According to r2SCAN meta-GGA, an O atom (bonded to 2 In and 2 Zn; 2.68 Å from the defect) at an O vacancy holding one H (charge -1; as H on metal; the missing O was bonded to 1 In, 1 Ga and 1 Zn; nearest metals Ga at 1.8 Å, Zn at 2.1 Å, In at 2.3 Å, Zn at 2.9 Å and Zn at 3.2 Å) in low-density amorphous InGaZnO$_{4}$ (5.24 g/cm³) (remark: not checked against measurements; a learned potential made the glass; it may ionize in a larger cell; metals trap two of the electrons, and in HSE06 such forms are almost never as stable as charge +1; without the cell's charged background, about 0.2 eV higher per unit of positive charge; with the core hole its sign may differ) has an initial-state ΔBE(O 1s) vs. the O mean in the defect-free film of 0.12 eV and an initial-state ΔBE(O 1s) vs. the same atom without the defect of 0.32 eV.